Computed values

| Crystal | Symmetry | Case | measured | Functional | Result |
|---|---|---|---|---|---|
| B3Mn6Mo2Si2 | Pmmn, No. 59 | - | - | r²SCAN | density 6.78 g/cm³; energy above competing phases 79 meV/atom; cohesive energy 4.85 eV/atom; states at Fermi level 0.39 per eV per atom |
| intermetallic Sc2PdAu | Fm-3m, No. 225 | - | - | r²SCAN | density 8.76 g/cm³; energy above competing phases 9 meV/atom; cohesive energy 4.77 eV/atom; states at Fermi level 0.68 per eV per atom |
| CaTeO3 | Pca21 | - | - | r²SCAN+rVV10 | density 4.26 g/cm³; energy above competing phases 48 meV/atom; cohesive energy 4.79 eV/atom |
| Cs3Li2PSSeZn | Pmn2_1, No. 31 | spin polarization neglected | - | rev-vdW-DF2 | density 3.88 g/cm³ |
| intermetallic Li26YAu27 | Pm-3m, No. 221 | - | - | r²SCAN | density 11.23 g/cm³; energy above competing phases 10 meV/atom; cohesive energy 3.09 eV/atom; states at Fermi level 0.25 per eV per atom |
| (NH4)2C2O4·H2O | Pba2, No. 32 | - | - | r²SCAN+rVV10 | density 1.55 g/cm³; energy above competing phases 35 meV/atom; cohesive energy 4.15 eV/atom |
| strontium nitrate | Pa-3, No. 205 | - | density 2.986 g/cm³ (single crystal, 293 K) | PBEsol | density 3.02 g/cm³; energy above competing phases -331 meV/atom |
| rubidium silver selenide (RbAg2Se2) | P4/mmm, No. 123 | - | - | PBEsol | density 6.16 g/cm³; energy above competing phases 28 meV/atom; states at Fermi level 0.32 per eV per atom |
| cadmium zirconate | Pnma, No. 62 | - | - | r²SCAN | density 6.61 g/cm³; energy above competing phases 39 meV/atom; cohesive energy 5.77 eV/atom |
| AgAlMgTe4Zn | I-4, No. 82 | - | - | r²SCAN+rVV10 | density 5.01 g/cm³; energy above competing phases 7 meV/atom; cohesive energy 3.14 eV/atom |
| tantalum mercury carbide (Ta2HgC) | P-3m1, No. 164 | - | - | r²SCAN | density 15.37 g/cm³; energy above competing phases 106 meV/atom; cohesive energy 6.42 eV/atom; states at Fermi level 0.37 per eV per atom |
| AgAl11Ca3Te20Zn | P1, No. 1 | - | - | r²SCAN | density 4.52 g/cm³; cohesive energy 3.38 eV/atom |
| intermetallic MoIr2 | Cmcm, No. 63 | - | - | r²SCAN | density 18.33 g/cm³; energy above competing phases 12 meV/atom; cohesive energy 6.98 eV/atom; states at Fermi level 0.65 per eV per atom |
| nickel indium germanide (Ni3In2Ge) | P6/mmm, No. 191 | - | - | r²SCAN | density 8.25 g/cm³; energy above competing phases 74 meV/atom; cohesive energy 3.94 eV/atom; states at Fermi level 0.43 per eV per atom |
| Ca10CoCr9O40 | I-4m2 | - | - | r²SCAN+U | density 3.18 g/cm³; energy above competing phases 37 meV/atom |
| Ni16O32PoSi7 | P-43m, No. 215 | - | - | r²SCAN+U | density 5.68 g/cm³ |
| iron cobalt silicide (Fe4Co3Si) | R-3m, No. 166 | - | - | r²SCAN | density 7.96 g/cm³; energy above competing phases 35 meV/atom; cohesive energy 4.94 eV/atom; states at Fermi level 0.34 per eV per atom |
| potassium thallium indium selenide (KTlIn2Se4) | P4/mcc, No. 124 | - | - | r²SCAN+rVV10 | density 5.88 g/cm³; energy above competing phases 0 meV/atom; cohesive energy 3.31 eV/atom |
| actinium palladium silicide (Ac2Pd6Si) | P-3m1, No. 164 | - | - | r²SCAN | density 10.48 g/cm³; energy above competing phases 56 meV/atom; cohesive energy 4.84 eV/atom; states at Fermi level 0.66 per eV per atom |
| calcium nickel zinc germanide (CaNi35Zn22Ge6) | Cmmm, No. 65 | - | - | r²SCAN | density 8.75 g/cm³; energy above competing phases 78 meV/atom; cohesive energy 3.65 eV/atom; states at Fermi level 0.48 per eV per atom |
| uranium hafnium carbide (UHf3C4) | P4/nmm, No. 129 | - | - | PBEsol | density 13.34 g/cm³; energy above competing phases 34 meV/atom; states at Fermi level 0.48 per eV per atom |
| Zn3(SeH)2Se2 | Fdd2 | - | - | r²SCAN+rVV10 | density 4.43 g/cm³; energy above competing phases 18 meV/atom; cohesive energy 2.82 eV/atom |
| Ag4AuO32Ru3S8 | C2/m, No. 12 | - | - | r²SCAN | density 4.51 g/cm³; energy above competing phases 28 meV/atom; cohesive energy 4.18 eV/atom |
| barium yttrium silicide (BaY3Si4) | Pmmn, No. 59 | - | - | r²SCAN | density 4.14 g/cm³; energy above competing phases 25 meV/atom; cohesive energy 4.92 eV/atom; states at Fermi level 0.47 per eV per atom |
| cesium nickel nitride (CsNi20N4) | P4/mmm, No. 123 | - | - | r²SCAN | density 6.93 g/cm³; energy above competing phases 83 meV/atom; cohesive energy 4.46 eV/atom; states at Fermi level 0.73 per eV per atom |
| Cs5Ac5Ta6Nb4O35 | P4 | - | - | r²SCAN | density 7.18 g/cm³; energy above competing phases -2 meV/atom; cohesive energy 6.69 eV/atom |
| sodium iridium oxide (Na9Ir8O24) | P-1, No. 2 | - | - | r²SCAN | density 7.03 g/cm³; energy above competing phases 27 meV/atom; cohesive energy 4.49 eV/atom; states at Fermi level 0.21 per eV per atom |
| intermetallic ScW2Mo | P3m1, No. 156 | - | - | r²SCAN | density 11.84 g/cm³; energy above competing phases 139 meV/atom; cohesive energy 6.26 eV/atom; states at Fermi level 0.64 per eV per atom |
| magnesium niobium oxide (MgNb3O6) | P-62m, No. 189 | - | - | r²SCAN | density 5.51 g/cm³; cohesive energy 6.51 eV/atom; states at Fermi level 0.177 per eV per atom |
| cobalt telluride (CoTe3) | P2_1/c, No. 14 | - | - | r²SCAN+rVV10 | density 7.74 g/cm³; energy above competing phases 55 meV/atom; cohesive energy 3.21 eV/atom; states at Fermi level 0.10 per eV per atom |
| strontium palladium oxide (Sr4PdO5) | I4/m, No. 87 | - | - | r²SCAN | density 5.61 g/cm³; energy above competing phases 173 meV/atom; cohesive energy 4.94 eV/atom |
| scandium titanium nitride (ScTi8N9) | I4/mmm, No. 139 | - | - | r²SCAN | density 5.29 g/cm³; energy above competing phases 10 meV/atom; cohesive energy 6.66 eV/atom; states at Fermi level 0.38 per eV per atom |